BiAmRu2O7 (Imma) was studied in r²SCAN, where its formation energy from the elements equals -1.7 eV per atom.

tetragonal Ag2MgInS4 (I-4) was studied in r²SCAN, where its N(E_F) equals 0.85 per eV per atom.